* HfZr2O [Pnna, No. 52], V_O×, 32-site supercell: DFT (LDA) DOS within ~0.4 eV of EF 0.658 states/eV per atom
* cubic Laves phase ZrCo2: SCAN DOS within ~0.4 eV of EF 1.198 states/eV per atom
* NiCuZnAl [P4mm], Sn substituting for Al, 1 in 8: DFT (PBEsol) DOS within ~0.4 eV of EF 0.348 states/eV per atom
* Cu11Sb3 [Pm, No. 6]: DFT (PBEsol) DOS within ~0.4 eV of EF 0.242 states/eV per atom
* Cu2SbTe3 [Cc, No. 9], Cd_Cu (site 1 of 2), 1 of 12 replaced: r2SCAN+rVV10 DOS within ~0.4 eV of EF 0.454 states/eV per atom
* Ca2MgPt4Al3 [P-4m2, No. 115], Ag_Mg, 1 of 4 replaced: DFT (PBEsol) DOS within ~0.4 eV of EF 0.398 states/eV per atom
* MgTi2Rh3 [P4/mmm, No. 123], Ni_Rh (next to 4 Mg, 6 Rh and 4 Ti), 1 of 12 replaced: r2SCAN+SOC DOS within ~0.4 eV of EF 0.778 states/eV per atom
* W2Rh9Zn [P4/mmm, No. 123]: DFT (LDA) DOS within ~0.4 eV of EF 0.785 states/eV per atom
* TbRuGa3 [Pm-3m]: DFT (r2SCAN) (remark: doubtful: the cells may be in different spin or electronic states, so their differences needn't come from the stated change) DOS within ~0.4 eV of EF 0.848 states/eV per atom, near-EF spin polarization -57.90 %
* 1T-NbSe2, Y_Nb, 1 of 9 replaced: r2SCAN+rVV10 DOS within ~0.4 eV of EF 0.518 states/eV per atom
* HfNb2B4 [Immm]: AM05 DOS within ~0.4 eV of EF 0.179 states/eV per atom
* La2YNi2B2N3 [I4/mmm, No. 139], O_N (next to 1 B), 1 of 15 replaced: DFT (r2SCAN) DOS within ~0.4 eV of EF 0.387 states/eV per atom
* Sc4Sb3Se [Pmm2, No. 25]: SOGGA DOS within ~0.4 eV of EF 0.407 states/eV per atom
* Y4Zn3Al [Pmmm, No. 47]: DFT (PBEsol) DOS within ~0.4 eV of EF 0.803 states/eV per atom
* TaW3MoN5 [P3m1, No. 156], W_Mo×, 40-site supercell: hybrid DFT (HSE06) (remark: doubtful: the cells may differ in a second way, such as a distortion that only some of them made, so their differences needn't come from the stated change) DOS within ~0.4 eV of EF 0.351 states/eV per atom
* SrRhAuGa2 [P4/nmm, No. 129], Ga_Sr×, 30-site supercell: DFT (PBEsol) DOS within ~0.4 eV of EF 0.426 states/eV per atom
* ordered ScSe0.25S0.75 [Cmmm, No. 65], S_Se×, 32-site supercell: DFT (PBEsol) DOS within ~0.4 eV of EF 0.496 states/eV per atom
* ScMnGe [P4/nmm, No. 129], Fe_Mn, 1 of 8 replaced: DFT (PBEsol) DOS within ~0.4 eV of EF 0.771 states/eV per atom, near-EF spin polarization -13.19 %, net spin magnetic moment per cell 16.33 μB, maximum site-projected spin moment 2.156 μB
* Ba2Mg3Ag [R-3m], neutral Mg vacancy, 24-atom cell: DFT (LDA) DOS within ~0.4 eV of EF 0.854 states/eV per atom
* 2H-TaSe2 [P63/mmc, No. 194], Nb_Ta, 1 of 8 replaced: HSE06+D3(BJ) (remark: doubtful: the cells may differ in a second way, such as a distortion that only some of them made, so their differences needn't come from the stated change) DOS within ~0.4 eV of EF 0.433 states/eV per atom
* D022 NbAl3, Cu_Al (site 2 of 2), 1 of 27 replaced: hybrid DFT (HSE06) DOS within ~0.4 eV of EF 0.214 states/eV per atom
* Ta5VCo10 [Immm, No. 71]: hybrid DFT (HSE06) DOS within ~0.4 eV of EF 0.338 states/eV per atom, near-EF spin polarization 29.83 %, maximum site-projected spin moment 1.403 μB
* La3HfBi5 [P63/mcm], Ta substituting for Hf, 1 in 4: r2SCAN+SOC DOS within ~0.4 eV of EF 0.302 states/eV per atom
* HfZrTiN3 [P2/m, No. 10], V_Ti× (site 1 of 2), 24-site supercell: DFT (PBEsol) DOS within ~0.4 eV of EF 0.301 states/eV per atom